DFT results

Q: What does r2SCAN-D4//ωB97X-D3(BJ) give for the gas-phase dissociative electron attachment e⁻ + ZrCpH2 → ZrCpH + H⁻ (remark: not checked against measurements)?
A: The thermochemical onset at 0 K is 2.19 eV.

Task: estimate the r2SCAN + T-matrix and Boltzmann transport result for a Be-for-Al substitution in alpha-Al2O3 [R-3c] (charge +3, Be relaxed off the site, no free-carrier scattering, 1e20 defects/cm³) (remark: this method missed its lab check on dopants that give free carriers; the defect's scattering is probably a little low).
Answer: mode-averaged phonon-defect scattering rate at ν = 2 THz 1.6 ns⁻¹, mode-averaged phonon-defect scattering rate at ν = 3 THz 8.6 ns⁻¹, mode-averaged phonon-defect scattering rate at ν = 4 THz 41 ns⁻¹, mode-averaged phonon-defect scattering rate at ν = 6 THz 120 ns⁻¹, mode-averaged phonon-defect scattering rate at ν = 8 THz 200 ns⁻¹ and mode-averaged phonon-defect scattering rate at ν = 12 THz 230 ns⁻¹

Q: What does HSE06 give for an O vacancy near the interface of amorphous HfO2 on amorphous InGa3Zn2O8 (2.0 Å into the amorphous HfO2 from interface 2, at a site bonded to 3 Hf) (remark: one site in one model; one charge is only metastable; not converged with the cell's size; a charge may be bound only by the small cell; a lower structure may be missing; this method missed its lab check)?
A: The +2/0 CTL referenced to the VBM of amorphous InGa3Zn2O8 is 3.87 eV, the (+2/0) charge transition level below the CBM of amorphous InGa3Zn2O8 is -1.01 eV, the +2/0 CTL referenced to the VBM of amorphous HfO2 is 3.79 eV and the (+2/0) charge transition level below the CBM of amorphous HfO2 is 1.76 eV.

Q: What does RPBE//rev-vdW-DF2 give for the reaction SiH4* + F* → SiH3* + HF* on Si-terminated C49-TiSi2(021) (axes a < c < b) (remark: not checked against measurements)?
A: The reaction energy relative to isolated adsorbed species, without coadsorbate interactions is 0.18 eV.